First-principles data

α-cristobalite SiO2(101) with 4.9 Q³ silanols/nm², adsorbed product of the step O-Mo(NtBu)2(NMe2)* + H → O-Mo(NtBu)2* + HNMe2 (earlier: Mo(NtBu)2(NMe2)2 binds at O-H and loses NMe2 as HNMe2), at a coverage of 0.61/nm²; r2SCAN on r2SCAN+rVV10 geometries (remark: the product may have lower forms); change in the vacuum energy level from the adsorbate-free to the adsorbate-covered surface -0.45 eV
amorphous HfO2 with a surface OH density of 6.7 nm⁻², intact adsorbed Hf(NMe2)4, at a coverage of 0.84/nm²; r2SCAN on r2SCAN+rVV10 geometries (remark: one small patch, and a learned potential made the glass; at best metastable, as a reacted form is lower; a bond of the surface opens); change in the vacuum energy level from the adsorbate-free to the adsorbate-covered surface -0.16 eV